DFT results

crystal  space group  case  method  remark  result
intermetallic Ni₇Cu₃ (110)  C2/m  10.1 Å thick layer  r2SCAN+rVV10  -  density of states N(E) averaged over approximately EF ± 0.2 eV 0.891 states/eV per atom; spin polarization near the Fermi level -61.94 %; maximum local spin moment 0.848 μ_B
intermetallic Pd₇In  I4/mmm  -  GGA-PBEsol  -  density of states N(E) averaged over approximately EF ± 0.2 eV 1.276 states/eV per atom; arithmetic mean of the Voigt and Reuss shear moduli 52.67 GPa; polycrystalline Young's modulus (Hill) 144.6 GPa; elastic stiffness constant C11 222.6 GPa; elastic stiffness constant C12 174.3 GPa; elastic stiffness constant C13 169.3 GPa
intermetallic Fe₄CoAl  -  (110) surface slab, t ≈ 8 Å, outermost Al atoms replaced with Ga  HSE  -  density of states N(E) averaged over approximately EF ± 0.2 eV 0.326 states/eV per atom; spin polarization near the Fermi level -28.08 %; maximum local spin moment 3.185 μ_B
TaSn2  P6222  -  HSE  -  density of states N(E) averaged over approximately EF ± 0.2 eV 0.412 states/eV per atom
vanadium gallium oxide VGaO₂  R3̄m  -  HSE  -  density of states N(E) averaged over approximately EF ± 0.2 eV 0.402 states/eV per atom; average electron speed at the Fermi level 4.376 10⁵ m/s
intermetallic Ni₇In₃ (010)  C2/m  7.6 Å thick layer  HSE  -  density of states N(E) averaged over approximately EF ± 0.2 eV 0.508 states/eV per atom
intermetallic Ag₂In (101)  I4₁/amd  8.2 Å thick layer  GGA-PBEsol  doubtful  density of states N(E) averaged over approximately EF ± 0.2 eV 0.386 states/eV per atom
intermetallic NbW₂Mo₄ (100)  Fmmm  7.9 Å thick layer  BEEF-vdW  -  density of states N(E) averaged over approximately EF ± 0.2 eV 0.915 states/eV per atom
palladium gold bismuth antimonide Pd₃AuBi₂Sb₆  R3̄  (0001) slab, 3.7 Å thick layer  HSE  -  density of states N(E) averaged over approximately EF ± 0.2 eV 0.291 states/eV per atom
copper aluminum selenide CuAl₂Se₄  I4̄2m  (101) slab, 4.8 Å thick layer  r²SCAN  -  density of states N(E) averaged over approximately EF ± 0.2 eV 1.053 states/eV per atom
intermetallic CoSn₂ (100)  I4/mcm  6.3 Å thick layer  LDA  -  density of states N(E) averaged over approximately EF ± 0.2 eV 0.767 states/eV per atom
intermetallic Ni₂AuCu (110)  P4mm  7.7 Å thick layer  optB86b-vdW  -  density of states N(E) averaged over approximately EF ± 0.2 eV 1.217 states/eV per atom; spin polarization near the Fermi level -63.62 %; maximum local spin moment 0.567 μ_B
Ti₄GaC₂As (112̄0)  P6̄m2  7.7 Å thick layer  GAM  -  density of states N(E) averaged over approximately EF ± 0.2 eV 0.603 states/eV per atom
intermetallic Co₅NiCu  R3m  -  GGA-PBEsol  -  density of states N(E) averaged over approximately EF ± 0.2 eV 0.994 states/eV per atom; spin polarization near the Fermi level -67.46 %; maximum local spin moment 1.682 μ_B
intermetallic RhPd₅ (101)  P4/mmm  10.6 Å thick layer  HSE  doubtful  density of states N(E) averaged over approximately EF ± 0.2 eV 1.010 states/eV per atom
yttrium zirconium nitride Y₅ZrN₆  C2/m  (010) slab, 10.2 Å thick layer  r2SCAN+SOC  -  density of states N(E) averaged over approximately EF ± 0.2 eV 0.252 states/eV per atom
Ag4Zn5  -  (100) film, about 8 Å thick ({110} on the underlying cubic axes), with Mg for the outermost Ag  HSE  doubtful  density of states N(E) averaged over approximately EF ± 0.2 eV 0.288 states/eV per atom
Mg3Rh2Zn4  C2/m  (100) surface, 12.5 Å film  GGA-PBEsol  -  density of states N(E) averaged over approximately EF ± 0.2 eV 0.346 states/eV per atom
intermetallic Ca₂PdAu  P2₁/m  -  GGA-PBEsol  -  density of states N(E) averaged over approximately EF ± 0.2 eV 0.375 states/eV per atom
hafnium gold sulfide Hf₄AuS₈  F4̄3m  (001) slab, 5.2 Å thick layer  HSE  -  density of states N(E) averaged over approximately EF ± 0.2 eV 0.382 states/eV per atom
intermetallic CaGa₂Al₂ (100)  P4/nmm  4.3 Å thick layer  rVV10  doubtful  density of states N(E) averaged over approximately EF ± 0.2 eV 0.412 states/eV per atom
intermetallic Sc₃Zn₄Al₂ (010)  C2/m  6.5 Å thick layer  r²SCAN  -  density of states N(E) averaged over approximately EF ± 0.2 eV 0.737 states/eV per atom
intermetallic Ti₄NiAl₇ (001)  Immm  18.0 Å thick layer  GGA-PBEsol  -  density of states N(E) averaged over approximately EF ± 0.2 eV 0.658 states/eV per atom
ordered W₀.₅Mo₀.₅ (010)  Amm2  4.4 Å thick layer  GGA-PBEsol  doubtful  density of states N(E) averaged over approximately EF ± 0.2 eV 0.963 states/eV per atom
iridium fluoride IrF₄  Fdd2  (100) slab, 11.7 Å thick layer  GGA-PBEsol  -  density of states N(E) averaged over approximately EF ± 0.2 eV 0.424 states/eV per atom; spin polarization near the Fermi level -91.87 %
intermetallic MnFe₃Co  -  (010) surface slab, slab thickness of about 8 Å, indexed in the ordered cell, Mn atoms nearest the surface replaced with Pt  HISS  -  density of states N(E) averaged over approximately EF ± 0.2 eV 0.284 states/eV per atom; spin polarization near the Fermi level -25.36 %; maximum local spin moment 3.764 μ_B
intermetallic Ba₂Mg₂ScBi₄ (001)  C2/m  14.4 Å thick layer  r2SCAN+SOC  -  density of states N(E) averaged over approximately EF ± 0.2 eV 0.200 states/eV per atom
intermetallic SrCa₄Mg (101)  P4/mmm  11.6 Å thick layer  MGGAC  -  density of states N(E) averaged over approximately EF ± 0.2 eV 1.021 states/eV per atom
intermetallic AgCu₃  -  (110) surface slab, parent-cubic {100} orientation, thickness of about 8 Å, with replacement of the outermost silver by indium  GGA-PBEsol  -  density of states N(E) averaged over approximately EF ± 0.2 eV 0.377 states/eV per atom
titanium selenide Ti₃Se  Cmcm  (010) slab, 14.1 Å thick layer  GGA-PBEsol  -  density of states N(E) averaged over approximately EF ± 0.2 eV 1.122 states/eV per atom
PtCu2Al  I-4m2  (100) surface, 7.5 Å film  r2SCAN+SOC  -  density of states N(E) averaged over approximately EF ± 0.2 eV 0.362 states/eV per atom
Y6RuSb2  P-62m  -  HSE12s  -  density of states N(E) averaged over approximately EF ± 0.2 eV 0.872 states/eV per atom